compound  space group  system  functional  remark  result
two-atom system of uncharged Cr and Hf in free space  -  lowest electronic state found, spin-unrestricted  scalar-relativistic r2SCAN  -  net unpaired electron count at an internuclear distance of 0.3 Å 2; net unpaired electron count at an internuclear distance of 0.35 Å 2; net unpaired electron count at an internuclear distance of 0.4 Å 0.00; net unpaired electron count at an internuclear distance of 0.45 Å 0.00; net unpaired electron count at an internuclear distance of 0.5 Å 0.00; net unpaired electron count at an internuclear distance of 0.6 Å 0.00
amorphous HfO₂ with 6.7 OH/nm²  -  reaction [C4H10N]* + HfCl4 → Cl* + [C4H10N]HfCl3 at a full inhibitor layer of butylamine (bound by BuNH2 + OH* → C4H10N* + H2O; 4.2 per nm²), 1.19 nm² cell, gas at 10 Pa  transition-state theory on r2SCAN+rVV10  not checked against measurements; one patch of a glass that a learned potential made; with estimated vibrations  log10 of the prefactor of the reaction from the adsorbed state in s⁻¹ at 250 °C 13.1; log10 of the first-order rate constant for reaction of the adsorbed species, in s⁻¹, at 250 °C 4.8
hydroxylated SiO₂(101) in the α-cristobalite phase with 4.9 single (Q³) silanol sites per nm²  -  full inhibitor layer of (dimethylamino)trimethylsilane (bound by SiMe3(NMe2) + H* → SiC3H9* + C2H7N), 1.63 nm² cell, 2.5 molecules per nm²  r2SCAN+rVV10  -  vacuum-aligned highest occupied level of the slab -6.89 eV; LUMO energy of the slab relative to the vacuum level -0.85 eV
amorphous Ta₂O₅ with 4.7 OH/nm²  -  tetrakis(dimethylamido)hafnium adsorbed on a full inhibitor layer of ethanol (bound by EtOH + OH* → C2H5O* + H2O; 4.7 per nm²), 1.27 nm² cell  ωB97M-V//r2SCAN+rVV10  not checked against measurements; one patch of a glass that a learned potential made; the slab has a lower form  energy change on adsorption of the intact molecule (negative if bound) -1.72 eV
reaction CO* → C* + O* on Si-terminated IrSi(011) (axes b < a < c)  -  -  RPBE//rev-vdW-DF2  -  barrier height from the adsorbed reactant to the transition state 2.48 eV; energy of the activated complex relative to the reactant in the gas phase 1.40 eV
amorphous In-Ga oxide (In:Ga = 1:5)  -  O atom (bonded to 3 Ga; 3.45 Å from the defect) at interstitial H (charge -1; as a hydroxyl; nearest metals Ga at 2.5 Å, Ga at 2.5 Å, Ga at 2.7 Å, Ga at 3.0 Å and Ga at 3.1 Å)  r2SCAN meta-GGA  such values missed their lab check; a learned potential made the glass; metals trap two of the electrons, and in HSE06 such forms are almost never as stable as charge +1; includes a lasting rearrangement of the glass  oxygen-17 quadrupolar coupling C_Q 4.20 MHz; η (EFG) 0.35
AlRu  Pm-3m, no. 221  substitutional H (H_Ru) in the off-centre configuration  r2SCAN + defect scattering theory  not checked against measurements  specific residual resistivity (dilute limit) 7.08 μΩ cm per at.%
perovskite GdAlO3  -  stress-free, space group Pnma, pseudocubic axes a ≤ b ≤ c  DFT (PBEsol)  the same calculation in PBEsol on the r2SCAN+rVV10 structure missed its lab check  clamped-ion permittivity ε∞,a 4.20; ε∞ (E ∥ b) 4.33; optical permittivity ε∞ along c 4.33
H-terminated Ge(100)-(2×1), one H per surface dimer atom  -  reaction Ge-H* + SiH3Me → Ge-SiH2Me* + H2 (SiH3Me = methylsilane), 1.28 nm² cell  optB88-vdW//r2SCAN+rVV10  not checked against measurements; other bonds change too  reaction energy to the adsorbed products, relative to the separated reactants -0.51 eV; reaction energy to the fully separated products, referenced to the separated reactants -0.45 eV; gaseous product desorption energy 0.06 eV
CHCCHCHCHO on Mo(110)  -  -  rev-vdW-DF2  this method missed its lab check on binding energies  G_ads (harmonic), 10 Pa, 200 °C -4.66 eV; G_ads (harmonic), 10 Pa, 300 °C -4.32 eV; G_ads (harmonic), 10 Pa, 400 °C -3.99 eV
pre-reactive complex for the protonolysis reaction InF₃ + HI → InF₂I + HF in the gas phase  -  singlet  PW6B95-D3(BJ)//ωB97X-D3(BJ)  not checked against measurements  enthalpy minus the summed enthalpies of the isolated reactants, all at 298 K -48.2 kJ mol⁻¹
a free-standing (111) film of 5 cation layers cut from polar orthorhombic (Pca21) Hf0.5Zr0.5O2  -  polar axis c, Hf and Zr in alternate planes, with 5 H2O taken up on each face per 45 Å² cell  r2SCAN+rVV10  not checked against measurements; some molecules are loosely bound and turn easily; sensitive to the arrangement of H  difference in vacuum energy level, positively poled face minus negatively poled face -2.61 eV; shift in bulk-based ionization potential from the bare-slab value (averaged over both surfaces) -1.41 eV
SF₄ on an otherwise clean Co(0001) surface  -  coverage 1.19 per nm², reacted: split into SF2 (on Co) and 2 × F (on Co), 2 S-F bonds opened  rev-vdW-DF2  the same calculation in r2SCAN+rVV10 missed its lab check; other products may be lower  reactive adsorption energy from the gas (negative if exothermic) -3.45 eV
diffusion of the Si self-interstitial along the coincidence interface of Si-terminated CoSi2(111) with N-terminated WC-type TaN(0001)  -  matched at 7:12 surface cells, rotated by 10.9°, TaN strained by -2.2% and -2.2%  RPBE  the same calculation in r2SCAN missed its lab check; an idealized interface; a path might leave an antisite behind; the defect's lowest form includes an antisite, and might come apart; a lower structure may exist; the clean interface may be only metastable  lowest-direction migration energy relative to bulk -0.34 eV; migration barrier in the easiest direction minus the bulk's, plus the segregation energy -2.48 eV
gas-phase dissociative electron attachment e⁻ + SiH2(SMe) → SiH(SMe)⁻ + H  -  -  B2GP-PLYP-D3(BJ)//ωB97X-D3(BJ)  not checked against measurements  thermochemical threshold at 0 K 1.55 eV
amorphous mixed oxide of indium, gallium and zinc in the atomic proportions 3:1:1  -  O atom (bonded to 4 In at 2.02 to 2.54 Å), defect-free, quenched sample 3  r2SCAN meta-GGA  such values missed their lab check; a learned potential made the glass  oxygen-17 quadrupolar coupling C_Q 3.82 MHz; η (EFG) 0.75